First-principles data

compound	symmetry	method	ΔH_f [eV per atom]
Pd3Se2S4	P-1, triclinic	r2SCAN	-0.32
SrMnO2	C2/m	r2SCAN+U	-2.53
ordered In0.2Al0.8P	I-4, tetragonal	r2SCAN	-0.67
Co2O3	Pm, monoclinic	r2SCAN+U	-1.05
(SCl3)(SO3Cl)	P3m1, trigonal	r2SCAN+D4	-0.66
Ce3Ni7Al13Ge6	R3m, rhombohedral	r2SCAN	-0.58
Al2V3Mo7O18	P1, triclinic	r2SCAN+U	-2.29
CsB2F7	P-1, triclinic	PBEsol	-2.98
KTl2OsO6	C2/m, monoclinic	rev-vdW-DF2	-1.08
TlBiGeS4	P21/c, monoclinic	r2SCAN+rVV10	-0.48
NaFeS2	P1, triclinic	r2SCAN	-0.84
Tl4Hg3O4	P2/m, monoclinic	r2SCAN	-0.56